Calculated properties

According to r²SCAN+rVV10, the zircon-type HfSiO₄(101)/tetragonal Cu₂WS₄(001) interface has a work of separation (WoS) of 0.43 J m⁻², a shortest interatomic distance across the interface of 2.84 Å and a dipole potential step across the interface of 0.37 eV.